DFT results

When the neutral point defect Va_Co in cubic CoZnSb (F-43m, cubic) (supercell of 24 atoms) is calculated with MS-PBEl, the density of states within about 0.4 eV of the Fermi energy is 0.669 states/eV per atom. When a (110) slab of tetragonal NbPd (P4/mmm, tetragonal) (film thickness 7.9 Å) is calculated with DFT-LDA, the density of states within about 0.2 eV of the Fermi energy is 1.128 states/eV per atom. We ran MACE-MPA-0 (machine-learned potential) on the point defect Cl_Se (site 1 of 2) in tetragonal Y4ZnSe3 (I4/mmm, tetragonal) (sublattice concentration 1/12) and found that its substitutional energy is 0.8 eV. We ran r2SCAN+D3(BJ) on Janus SnSSe (P3m1, trigonal) and found that its lattice constant a is 3.743 Å, its c lattice constant is 6.083 Å, its ρ is 5.169 g/cm^3, its average nearest-neighbor distance ⟨dNN⟩ is 2.628 Å and its mean layer spacing is 6.083 Å. We ran HSE06 hybrid DFT on orthorhombic La2LuNbO7 (Ama2, orthorhombic) and found that its calculated band gap is 4.6 eV. We ran r2SCAN meta-GGA on the neutral point defect Pt_Sc (14-fold site) in rhombohedral Sc4Pt2PdAg (R-3m, rhombohedral) (supercell of 32 atoms) (remark: doubtful: the result may have an error that comes from the set-up or the analysis) and found that its average outward breathing displacement of the defect's nearest neighbours is -0.018 Å. We ran HISS on the (010) surface of BiVO4 (Pbcn) (17.8 Å film) (remark: doubtful: it includes the strain energy of another functional's geometry) and found that its γ_surf is 0.2 J m⁻². We ran r2SCAN+SOC on a neutral Y vacancy (3-fold site) in Y5Pd2Ag (Fmmm) (32-atom cell, from the pure elements) (remark: doubtful: it includes the strain energy of another functional's geometry) and found that its E_f is 1.9 eV. We ran SevenNet-0 (machine-learned potential) on a neutral H interstitial in Nb2IrSi2 (C2/m) (30-atom cell, from the pure elements) and found that its E_f is -0.2 eV. We ran HSE06 hybrid DFT on a (001) slab of monoclinic Ti3V2N4 (C2/m, monoclinic) (film thickness 18.6 Å) and found that its work function is 3.9 eV. We ran r2SCAN meta-GGA on MnCo4Pd (P2/m) and found that its minimum optical phonon frequency ω_min at the Γ point (imaginary modes negative) is 64.38 cm⁻¹. When the neutral point defect Zr_i in orthorhombic Ba3ZrTi2O9 (Amm2, orthorhombic) (30-atom host supercell, chemical potentials taken from the elemental phases) is calculated with SevenNet-0 (machine-learned potential), the E_f is 5.7 eV. When the neutral point defect Ga_Sb (site 4 of 6) in monoclinic InGaAl4Sb6 (Pm, monoclinic) (48-atom host supercell, chemical potentials taken from the elemental phases) is calculated with SevenNet-l3i5 (machine-learned potential), the E_f is 1.1 eV. When the neutral point defect Pd_Sn in rhombohedral Pd3AuSn2Sb6 (R-3, rhombohedral) (supercell of 24 atoms) is calculated with HSE06 hybrid DFT, the density of states within about 0.4 eV of the Fermi energy is 0.309 states/eV per atom. We ran mBEEF on tetragonal Hf4NbVGe4 (P4/m, tetragonal) and found that its formation energy is -0.7 eV atom⁻¹. When the neutral point defect Va_Sc (next to 1 Bi, 2 Ge and 3 Te) in rhombohedral Sc8Ge3BiTe4 (R-3m, rhombohedral) (32-atom host supercell, chemical potentials taken from the elemental phases) is calculated with DFT-LDA (remark: doubtful: it includes the strain energy of another functional's geometry), the E_f is 3.4 eV.